Calculated properties

Within rev-vdW-DF2, CH₂C(O)CHCO on Rh(100) is found to have a net Bader charge on the adsorbate of -0.95 e, a work function change on adsorption (one adsorbate per 1.16 nm²) of -0.42 eV and a highest harmonic wavenumber of the adsorbate of 3101 cm-1.